Computed values

rhombohedral Co1 F3 Li4 O2 (space group R-3m) was studied in DFT-HSE06, where its theoretical Eg (direct) equals 4.61 eV.
Within DFT-PBE, hexagonal La1 Sb1 (space group P63/mmc) is found to have a net magnetization of 0.00 μB per atom.
monoclinic C2 Ca2 Fe1 N2 (space group C2/m) was studied in DFT-r2SCAN, where its formation energy equals -0.52 eV atom⁻¹.
CuSbF6 (space group R-3) was studied in DFT-r2SCAN, where its formation energy equals -2.18 eV atom⁻¹.
Within DFT-r2SCAN, tetragonal As2 Au1 Fe1 Li2 (space group P-4m2) is found to have a formation energy of -0.35 eV atom⁻¹.
Within DFT-r2SCAN, hexagonal Ga1 Lu1 Mg1 (space group P-62m) is found to have a formation energy of -0.51 eV atom⁻¹.
MnGa3 (space group Pm-3m) was studied in DFT-r2SCAN, where its formation energy equals -0.04 eV atom⁻¹.
monoclinic K2 S3 Ti1 (space group C2/c) was studied in DFT-PBE, where its net magnetization equals 0.00 μB per atom.